{"formula": "4-atom Ni nucleus on an Al(111) substrate", "case": "lowest-energy geometry found, no chemical reaction with the support", "xc": "r2SCAN+rVV10", "remark": "this method missed its lab check; a larger cell may hold a lower, longer shape; rests on an intact structure that is metastable against reacting with the surface", "Eb/n relative to isolated adatoms (positive = attractive) [eV]": 0.42, "dissociation energy for loss of one atom as an isolated adatom [eV]": 0.45, "E/atom above the bulk metal [eV]": 0.57, "mean adsorption energy per atom relative to free atoms (positive = exothermic) [eV]": 4.28, "ΔE of fission into supported clusters of size 2 and 2 [eV]": 0.75}
{"formula": "Cu2 cluster adsorbed on clean InP(110)", "case": "lowest-energy geometry found, no chemical reaction with the support", "xc": "rev-vdW-DF2", "remark": "the same calculation in r2SCAN+rVV10 missed its lab check; an atom lies within the surface; includes the cost of raising sunken adatoms to the surface; rests on an intact structure that is metastable against reacting with the surface", "Eb/n relative to isolated adatoms (positive = attractive) [eV]": 0.52, "dissociation energy for loss of one atom as an isolated adatom [eV]": 1.04}
{"formula": "Cu_5 cluster on Ru(0001) with a 1/4 ML (2×2) O overlayer in hcp hollow sites", "case": "lowest-energy geometry found, no chemical reaction with the support", "xc": "DFT (PBEsol)", "remark": "the same calculation in r2SCAN+rVV10 missed its lab check; rests on an intact structure that is metastable against reacting with the surface", "Eb/n relative to isolated adatoms (positive = attractive) [eV]": 0.36, "dissociation energy for loss of one atom as an isolated adatom [eV]": 0.44, "E/atom above the bulk metal [eV]": 0.56, "mean adsorption energy per atom relative to free atoms (positive = exothermic) [eV]": 3.51, "ΔE of fission into supported clusters of size 3 and 2 [eV]": 0.63}
{"formula": "Cu ad-cluster of 2 atoms on Cu(100)", "case": "lowest-energy geometry found, no chemical reaction with the support", "xc": "RPBE", "remark": "the same calculation in r2SCAN+rVV10 missed its lab check", "Eb/n relative to isolated adatoms (positive = attractive) [eV]": 0.15, "dissociation energy for loss of one atom as an isolated adatom [eV]": 0.29, "E/atom above the bulk metal [eV]": 0.40, "mean adsorption energy per atom relative to free atoms (positive = exothermic) [eV]": 2.64}